DFT results

When L12 PtNi$_{3}$ in Pm$\bar{3}$m, #221 (biaxially strained by +2% in the (111) plane) is calculated with PBEsol+SOC, the net spin moment is 0.56 Bohr magnetons per atom. When unstrained PtNi3 (Cu3Au type, Pm-3m) is measured, the saturation moment per atom is 0.415 μB (0 K, ordered state).

When NpAu$_{2}$Ge$_{2}$ in I4/mmm, #139 (uniaxial [100] strain of +0.75%) is calculated with r²SCAN (remark: not the ground state; doubtful: the cells may be in different spin or electronic states, so their differences needn't come from the stated change), the net spin moment is 0.80 Bohr magnetons per atom.

We ran GGA-PBEsol on Fe$_{7}$Co$_{5}$PtNi in P4mm, #99 and found that its net spin moment is 2.04 Bohr magnetons per atom.

When MgAg$_{2}$MnO$_{4}$ in P2/m, #10 (biaxially strained by -2.25% in the (001) plane) is calculated with PBEsol+SOC, the net spin moment is 0.37 Bohr magnetons per atom.

We ran GGA-PBEsol on FeCoC in P2/m, #10 (↑↓↑↓ spin order) and found that its net spin moment is 0.00 Bohr magnetons per atom.

We ran rMS-RPBEl on Mn$_{6}$FeGaC$_{2}$ in Fm$\bar{3}$m, #225 and found that its net spin moment is 1.72 Bohr magnetons per atom.

We ran LDA on NiTaF$_{6}$ in Fm$\bar{3}$m, #225 (lattice parameters set to PdTaF$_{6}$ values) and found that its net spin moment is 0.12 Bohr magnetons per atom.

When ordered ZnVSe$_{1.5}$S$_{1.5}$ in Pm, #6 is calculated with LAK, the net spin moment is 0.21 Bohr magnetons per atom.

We ran GGA-PBEsol on Co2Fe4Ni3 in C2/m (on the lattice of Co2Pt4Ni3) and found that its net spin moment is 1.83 Bohr magnetons per atom.

When MnCrB$_{8}$ in P2/m, #10 is calculated with r²SCAN, the net spin moment is 0.08 Bohr magnetons per atom.

When CrSnS2 in R-3m (spins 120° spiral) is calculated with HSE, the net spin moment is 0.00 Bohr magnetons per atom.

We ran r²SCAN on WCoPt6 in Fmmm and found that its net spin moment is 0.34 Bohr magnetons per atom.

When ReTe$_{2}$ (rhenium ditelluride) in P$\bar{6}$m2, #187 (lattice parameters set to WTe$_{2}$ values) is calculated with GGA-PBEsol (remark: doubtful), the net spin moment is 0.14 Bohr magnetons per atom.

When W$_{2}$Fe$_{3}$Si in P6$_{3}$/mmc, #194 (parallel spin alignment) is calculated with GGA-PBEsol, the net spin moment is 0.72 Bohr magnetons per atom.

We ran GGA-PBEsol on FeBi2PbO6 in R3 (R3 order with 29% unlike pairs) and found that its net spin moment is 0.20 Bohr magnetons per atom.

When gamma′-trinickel aluminide is calculated with rSCAN, the net spin moment is 0.21 Bohr magnetons per atom. Measurements on Ni3Al (Pm-3m) find a saturation moment per atom of 0.0575 μB (L12).

When IrAl$_{2}$BiO$_{8}$ in Cmmm, #65 is calculated with rSCAN, the net spin moment is 0.16 Bohr magnetons per atom.

We ran LDA on MoTlOCl$_{4}$ in C2, #5 (uniaxial [001] strain of +3%) and found that its net spin moment is 0.14 Bohr magnetons per atom.

When Fe$_{5}$CoRh$_{2}$ in I4/mmm, #139 is calculated with GGA-PBEsol, the net spin moment is 2.21 Bohr magnetons per atom.

When RbCuInF6 in P312 is calculated with r²SCAN, the net spin moment is 0.11 Bohr magnetons per atom.

We ran HSE on LaMnAl$_{6}$ in P4/mmm, #123 and found that its net spin moment is 0.39 Bohr magnetons per atom.

When Fe3Co6Ni2Pd4 in Cm (Cm order with 67% unlike pairs) is calculated with HSE, the net spin moment is 1.64 Bohr magnetons per atom.

We ran HSE12s on Pb$_{2}$FeTaO$_{6}$ (lead iron tantalate) in Pmm2, #25 (uniaxial [001] strain of +2%, laterally clamped) (remark: not the ground state) and found that its net spin moment is 0.50 Bohr magnetons per atom.

We ran r²SCAN on Ta$_{3}$Nb$_{2}$CrC$_{6}$ in P3m1, #156 (uniaxial [1$\bar{1}$00] strain of -4.5%) and found that its net spin moment is 0.18 Bohr magnetons per atom.